Simulation summary

α-cristobalite SiO2(101) surface with 4.9 single silanol groups per nm², band of the Si-O stretch of OH bonded to Si (mixed with the motion of the slab's own bonds; bend of OH bonded to Si; 6 modes per cell) at the reacting site after the step O-SiMe3* + WF6 → O-WF5* + SiMe3F (earlier: SiMe3(NMe2) binds at O-H and loses NMe2 as HNMe2), 1.6 nm² per periodic cell
functional: r2SCAN+rVV10
remark: the product may have lower forms
average bond length for the stretching mode: 1.620 angstrom
Cartesian spring constant between the bonded atoms along the internuclear axis: 28.1 eV/Å²
contribution of the assigned motion to the band: 68 %